Simulation summary

## reaction MoCp2Cl2* → MoCp2Cl* + Cl* on Mo(110) precovered with 1.7 (Cp) per nm², slab cell with a surface area of 1.75 nm²
harmonic transition-state theory on optB88-vdW//rev-vdW-DF2 results
remark: the same calculation in rev-vdW-DF2 missed its lab check on clean surfaces' barriers; an adsorbed state may be short-lived; the path may rise further; only an estimate, as no saddle converged; may be too fast, as any rise to the separated fragments isn't counted; further bonds break past the saddle
log10 of the forward rate constant in s⁻¹ at 200 °C: 8.7
log10 of the forward rate constant in s⁻¹ at 300 °C: 9.4
log10 of the forward rate constant in s⁻¹ at 400 °C: 9.9

## pristine Cu2O (111) facet, surface Cu atom (bonded to O; 2.8 Å below the adsorbate-free surface's top heavy atom) beside reacted Si2Cl6 (split into Cl4Si2 (on Cu and O) and 2 × Cl (on Cu)), areal coverage of 0.81 per square nanometer
r2SCAN on r2SCAN+rVV10 geometries results
remark: another termination may be more stable; the surface is metastable, as it has a lower form; other products may be lower; less sure, as electrons probably drifted into a level that the hole pulls down
atoms-in-molecules (AIM) charge on Cu with the core vacancy present and its charge counted: 0.77 e

## uncovered (0001) face of ruthenium, C atom (bonded to N and 3 C; one of 2 alike) of intact adsorbed SiH2(NHtBu)2, areal coverage of 0.63 per square nanometer
r2SCAN on r2SCAN+rVV10 geometries results
remark: at best metastable, as a reacted form is lower
net Bader charge of the carbon atom in the ground state: 0.47 e
atoms-in-molecules (AIM) charge on C with the core vacancy present and its charge counted: -0.67 e
gain in QTAIM electron population of the adsorbate due to the core hole (exaggerates the charge transfer): 0.32
range (max − min) of C 1s shifts over like atoms in the initial-state approximation: 0.20 eV

## surface reaction NH2(ads) + O(ads) → NH(ads) + OH(ads) on Al/Ru-terminated RuAl(110)
RPBE//rev-vdW-DF2 results
activation energy Ea (reference: reactants adsorbed separately): 1.04 eV

## non-crystalline In-Zn oxide of metal composition In:Zn = 1:2, In atom (bonded to 4 O and 1 H; to 5 O without the defect; 1.84 Å from the defect) at an O vacancy with one H 2.6 Å away (charge -1; as H on metal; the missing O was bonded to 2 In and 1 Zn; the metals nearest to the vacant site are Zn at 1.7 Å, In at 1.7 Å, In at 1.9 Å, In at 3.2 Å and Zn at 3.7 Å)
LAK on r2SCAN geometries results
remark: such values missed their lab check, which had only other elements; a learned potential made the glass; metals trap two of the electrons, and in HSE06 such forms are almost never as stable as charge +1
C_Q(¹¹⁵In): -189 MHz

## monoclinic arsenic selenide [P21/c], Cl_i
r2SCAN+rVV10 results
remark: the guest may have taken a host atom's site; this charge state isn't settled
shortest Cl–As bond length, q = +3: 2.26 Å

## the gas-phase ligand exchange YCp3 + AlH3 → YHCp2 + AlH2Cp
ωB97M-V//ωB97X-D3(BJ) results
remark: not checked against measurements
heat of reaction ΔH at 298 K: 98.5 kJ/mol
Gibbs free energy of the products relative to the reactants at 100 °C and 1 bar: 69.2 kJ/mol
Gibbs free energy of the products relative to the reactants at 200 °C and 1 bar: 61.5 kJ/mol
Gibbs free energy of the products relative to the reactants at 300 °C and 1 bar: 53.8 kJ/mol
Gibbs free energy of the products relative to the reactants at 400 °C and 1 bar: 46.2 kJ/mol

## insertion reaction MoF5 + SiF2 → Mo(SiF3)F4 in the gas phase
ωB97X-D3(BJ) results
R_Mo–F (reacting bond in reactant 1): 1.81 Å
Mo-F Mayer BO (reacting bond, reactant 1): 0.96
Hirshfeld charge of Mo in the first reactant: 1.08 e

## amorphous In-Ga-Zn oxide (In:Ga:Zn = 1:4:1), O atom (bonded to 3 Ga and 1 Zn; 3.49 Å from the defect) at an O vacancy holding two H (charge +2; as one H on metal and a hydroxyl; the missing O was bonded to 3 Ga and 1 Zn; nearest metals Ga at 1.8 Å, Ga at 2.0 Å, Ga at 2.4 Å, Zn at 2.7 Å and Ga at 3.5 Å)
r²SCAN results
remark: not checked against measurements; a learned potential made the glass; without the cell's charged background, about 0.2 eV higher per unit of positive charge; with the core hole its sign may differ
initial-state O 1s core-level binding energy shift relative to the O average in the defect-free film: 0.28 eV
O 1s binding energy shift in the initial-state approximation, relative to the same atom without the defect: 0.14 eV

## F-doped 2H-WSe2 (P63/mmc) with 2.08% of Se sites substituted (6.7×10²⁰ cm⁻³), layered bulk, q = 0 dopants in a periodic supercell, cell fixed at the host r2SCAN+rVV10 lattice, dopant site m, spin-orbit coupling not included
r2SCAN on r2SCAN+rVV10 geometries results
remark: not checked against measurements; another form is close in energy, and other methods may prefer it
fluorine character of the conduction band edge: 0.9 %
conduction band edge spin splitting (minority minus majority): -0.014 eV

## LaF3(0001) slab, ligand transfer F* + TiCl4 → Cl* + TiFCl3, which hands Cl to a top La atom (originally bonded to 9 F; already with 2 Cl in place of as many F), 1.33 nm² slab cell
transition-state theory on rev-vdW-DF2//r2SCAN+rVV10 results
remark: r2SCAN+rVV10 missed its lab check on barriers; a higher saddle may lie on the way; other bonds change too; the products lie above the transition state
log10 of the rate coefficient in s⁻¹ for crossing the activation barrier from the adsorbed state, 150 °C: 10.3
log10 of the rate coefficient in s⁻¹ for crossing the activation barrier from the adsorbed state, 250 °C: 10.8
log10 of the rate coefficient in s⁻¹ for crossing the activation barrier from the adsorbed state, 350 °C: 11.2

## NiSi (nickel monosilicide) [Pnma], Be diffusion via vacancies, Si-site species + V_Si pair, cell setting b < a < c, chemical-potential range cut off by elemental precipitation or spontaneous vacancies, stability against other compounds not imposed
RPBE on r2SCAN geometries results
remark: the same calculation in r2SCAN missed its lab check; diffusion in real samples may be far faster
diffusion activation energy at the equilibrium vacancy concentration under Ni-rich conditions: 1.53 eV
diffusion activation energy at the equilibrium vacancy concentration under Si-rich conditions: 2.46 eV

## a-GeSe, reaction Ge-Ge + NH3 → Ge-NH2 + H-Ge of one molecule with one Ge-Ge bond, at one 2.5 Å bond picked for a low transition state and for a low product, with the attacked Ge bonded to 3 Se and 1 Ge, and the leaving Ge to 4 Ge at angles of 82°, 107° and 112° to the bond, at the transition state
r2SCAN+rVV10 results
remark: a learned potential made the glass
magnitude of the imaginary frequency with all other glass atoms fixed: 653 cm⁻¹
r(Ge_attacked···Ge_leaving): 3.65 Å
d(Ge–N) between the attacked atom and the N from the molecule: 1.84 Å
N(molecule)–H(transferred) distance: 1.53 Å
distance of the transferred hydrogen atom from the leaving germanium atom: 1.64 Å

## Cl diffusion into the Rh(110) surface, chlorine at 1.6 atoms/nm², surface-to-subsurface, from the lowest-energy surface site to the lowest-energy site 2.15–4.3 Å deep
BEEF-vdW + harmonic transition-state theory on rescaled rev-vdW-DF2 geometries and vibrations results
remark: not checked against measurements; a lower route may have been missed
log₁₀[k(200 °C)/s⁻¹]: -68.7
log₁₀[k(300 °C)/s⁻¹]: -54.7
log₁₀[k(400 °C)/s⁻¹]: -44.8

## HfZrO4 (HZO) [Pc], Y_Hf-W_Hf, polar orthorhombic phase, Hf and Zr in alternate (001) planes, charge 0, spin 1/2, about C1 symmetry, nucleus: Y with 7 O at 2.15 to 2.36 Å, part of the defect, 3.8 Å from the atom with the most spin
HSE06 results
net spin within the atom's Voronoi cell: 0.001 electrons
Nd↑ − Nd↓ in the atom's PAW sphere: 0.001 electrons

## a-Al2SiO5, reaction Al-O + H2 → Al-H + H-O of one molecule with one Al-O bond, for one 1.87 Å bond chosen as representative, with 5 O around the Al under attack and 4 Al around the leaving O, at 84°, 123° and 138° to the bond
transition-state theory on r2SCAN+rVV10 results
remark: not checked against measurements; a learned potential made the glass; the search is unsure in glasses with a metal; no tunnelling or back reaction
log10(k/s⁻¹) at 400 °C, with the molecule already next to the bond: -7.1
base-10 logarithm of the per-bond reaction rate in s⁻¹ under equilibrium with the gas phase (p = 1 bar, T = 400 °C): -15.6
log10(k/s⁻¹) at 900 °C, with the molecule already next to the bond: 1.1
base-10 logarithm of the per-bond reaction rate in s⁻¹ under equilibrium with the gas phase (p = 1 bar, T = 900 °C): -6.3